Simulation summary

| compound | symmetry | system | functional | result |
|---|---|---|---|---|
| Ca2CuFeO3Se | P4/nmm, #129 | - | r²SCAN | bulk modulus 103 GPa |
| ScMgMo | P4/nmm, #129 | - | r²SCAN | net spin moment 0.00 μB per atom |
| La2Pt4ZnSi3 | P-4m2, #115 | (102) surface plane | r²SCAN | surface energy σ 1.29 J m⁻² |
| LaCu3Cr4O12 | Im-3, #204 | - | r²SCAN+U | volume 9.8 A^3/atom |
| CuZn2InSe4 | I-42m | temperature: 600, bands: hse06, doping: 21 | Boltzmann transport at a constant relaxation time (r²SCAN's bands fitted to HSE06's, with spin-orbit coupling) | power factor S²σ at optimal hole doping at 600 K for a relaxation time of 10 fs 35.8 μW/(cm K²); p-type PF_max (best axis, 600 K, τ = 10 fs) 36.7 μW/(cm K²); thermoelectric power factor (PF) anisotropy ratio, best/worst axis, with hole doping optimised for the best axis (T = 600 K) 1.1 |
| Cd4BeTe5 | I-4 | - | B3LYP | calculated Eg^dir 1.95 eV; calculated E_gap with SO coupling 1.64 eV; density 5.39 g/cm^3; ΔE vs. competing phases 21 meV/atom |
| wolframite indium orthoniobate | - | - | HSE | electronic dielectric constant 4.51; frequency of the lowest-lying optic mode at the zone centre 119 1/cm; highest zone-centre vibrational frequency including the LO shift 841 1/cm |
| Bi12OsO20 | I23, #197 | - | HSE | calculated Eg^dir 1.44 eV |